{"compound": "Mg₅AuZn₂", "space_group": "I4/mcm", "system": "point defect Hg_Au, 25% Hg", "method": "DFT (PBEsol)", "electronic density of states near the Fermi level (within about 0.4 eV) [states/eV per atom]": 0.327}
{"compound": "CaZnAsCl", "space_group": "R3̄m", "method": "MVS", "m_h* (harmonic average over directions) [m0]": 0.404}
{"compound": "Mn4Co3Ni", "space_group": "I4/mmm", "system": "(100) surface, 10.0 Å film", "method": "r²SCAN+rVV10", "electronic density of states near the Fermi level (within about 0.2 eV) [states/eV per atom]": 0.603, "spin polarization near the Fermi level [%]": 39.32, "maximum local spin moment [μ_B]": 3.760}
{"compound": "Ni₂Cu₄Al", "space_group": "R3m", "method": "DFT (r2SCAN)", "total magnetic moment per atom [μ_B/atom]": 0.06}